First-principles data

| crystal | space group | case | functional | remark | surface formation energy [J m-2] |
|---|---|---|---|---|---|
| CaZrO3 | R3c | (01-12) surface | DFT-r2SCAN | - | 1.43 |
| Zr5Rh2In4 | Pbam, no. 55 | (110) slab | DFT-r2SCAN | - | 1.68 |
| BaCaMoF7 | P2_1/c, no. 14 | (12-1) slab | r²SCAN+U | - | 0.40 |
| Tl9HoTe6 | I4/m, no. 87 | (211) slab | r²SCAN+rVV10 | perhaps lowered by a distortion | 0.37 |
| CaNiGa2 | Cmcm | (130) surface, no spin | DFT-r2SCAN | - | 1.05 |
| La2SnO5 | Pnma, no. 62 | (013) slab | DFT-r2SCAN | - | 0.76 |
| spinel MnRh2O4 | - | (311) slab | r²SCAN+U+rVV10 | may be polar | 1.98 |
| Ba2MgCu2 | Immm, no. 71 | (011) slab, alternative slab cut | DFT-r2SCAN | - | 0.49 |
| AgIr7N16 | P1, no. 1 | (010) slab | DFT-r2SCAN | - | 1.12 |
| LiMgPtSb | F-43m, no. 216 | (110) slab | r²SCAN+rVV10 | - | 0.64 |
| Al2SnO4 | Ama2, no. 40 | (211) slab | DFT-r2SCAN | - | 1.19 |
| realgar (As4S4) | P2_1/c, no. 14 | (10-1) slab | r²SCAN+rVV10 | - | 0.19 |
| Zr5Ir3 | P63/mcm | (10-12) surface | DFT-r2SCAN | - | 1.70 |
| In7Te10 | R32, no. 155 | (11-20) slab | DFT-r2SCAN | - | 0.19 |
| CaPt | Cmcm, no. 63 | (111) slab | DFT-r2SCAN | - | 0.84 |
| Mn3Co2 | R-3m | (01-15) surface | DFT-r2SCAN | - | 2.34 |